compound; system; theory; remark; result
single Cl atom inserted into amorphous Ta4N; mean over cells; DFT (r2SCAN); "not checked against measurements; a most stable site has a host atom moved to another place, and a lower one may have been missed; a learned potential made the glass"; "ZPE correction to the solution energy at the lowest-energy site, relative to gaseous Cl2 0.03 eV; zero-point correction to the activation energy of diffusion 0.00 eV"
single S atom inserted into amorphous TiN; mean over cells; DFT (r2SCAN); "not checked against measurements; a site's energy may be too low, if the glass itself settled; a most stable site has a host atom moved to another place, and a lower one may have been missed; a learned potential made the glass"; zero-point correction to the solution energy at the most stable site (from triplet S2 gas) 0.03 eV